DFT results

* Sr3GeS4 [R3m]: DFT-r2SCAN V/N 27 Å^3/atom
* HfCrB4 [Cmmm]: DFT-PBE computed electronic band gap 0.0 eV
* Na2Zn5Sc2S9 [P3m1], temperature: 300: Boltzmann equation in r²SCAN κ_l,avg (300 K, phonon BTE, r2SCAN) 5.54 W/(m·K)
* Nb2Be2Al [Fdd2]: linear response in PBEsol total EPC strength 0.42
* CsZnAs [Imma]: DFT-r2SCAN net magnetization 0.0 μB/atom
* ReTe2 [F-43m]: r²SCAN+rVV10 density 9.90 g/cc, decomposition energy ΔE_d (compound minus competing phases) 138 meV atom⁻¹, atomization energy per atom 4.36 eV per atom; vs expt.: ReTe2 (orthorhombic, Pbca): density = 9.712 g/cm³ (X-ray density)
* NaLi4InO4 [P2/c]: the Bethe-Salpeter equation (on r²SCAN's bands) lowest singlet exciton binding energy from the Bethe–Salpeter equation 0.595 eV, energy of the first bright exciton relative to the lowest singlet exciton 0.000 meV, total oscillator strength f_tot of the first bright exciton 0.78 per nm³, f_osc (first bright exciton, optimal polarization) 2.4 per nm³, ΔE_ST 134.5 meV
* CsAuBr2Cl [I4/mmm]: r²SCAN+rVV10 with independent particles and HSE06's gap independent-particle electronic dielectric constant 11.07, variation of the optical absorption onset with polarisation 0.88 eV, linear absorption coefficient at a wavelength of 589 nm 42.37 per μm